FeCo2Pb (#225); vdW-DF2; net magnetization: 1.40 μB per atom